Calculated properties

* trigonal W5Nb4 in P-3m1: r2SCAN meta-GGA K_0 249 GPa
* tetragonal Pt3Mn in P4/mmm, biaxially strained by +2.4% in the (001) plane: v2-sregTM net magnetic moment μ 0.0 μ_B/atom; vs experiment: unstrained Pt3Mn (Cu3Au type, Pm-3m): saturation moment per atom 1.03 μB (77 K)
* orthorhombic Zn5Au2Y in Immm, biaxially strained by -1.5% in the (001) plane: PET-OMAD-S (machine-learned potential) elastic strain energy 2.648 meV per atom, average in-plane normal stress (+ tensile, − compressive) -1.616 GPa
* KLaTi2O6 in P4/mmm: GGA-PBEsol K_0 190 GPa
* monoclinic Ti4Ge2SnPb in P2/m: HSE06 hybrid DFT (remark: without LO-TO splitting) ω_max(Γ) 311 cm⁻¹
* Ga4Al2As3Sb3 in P3m1, +3% biaxial strain in the (0001) plane, other dimensions held: N12-SX calculated energy gap 0.2 eV
* trigonal ordered In0.25Ga0.75P in P3m1: PBEsol+D3(BJ) ΔH_f -0.3 eV atom⁻¹
* hexagonal Pd2ZrMg in P63/mmc: GGA-PBEsol (remark: without LO-TO splitting) ω_max(Γ) 322 cm⁻¹
* W5Mn3 in I4/mmm: MS-B86bl net magnetic moment μ 0.1 μ_B/atom
* triclinic GaCd8Si in P1: GGA-PBEsol (remark: doubtful) density of states N(E) averaged over approximately E_F ± 0.2 eV 0.303 states/eV per atom
* monoclinic CBr3F3Ge in C2/m: SevenNet-l3i5+D3(BJ) (machine-learned potential) ΔH_f -1.2 eV atom⁻¹
* orthorhombic GaZnPdIr2FeTi2 in I212121: PBEsol+DMFT largest persistent d-electron local moment in the paramagnet 0.421 Bohr magnetons, maximum equal-time d-shell moment 1.750 Bohr magnetons, quasiparticle mass enhancement factor m*/m_b 1.412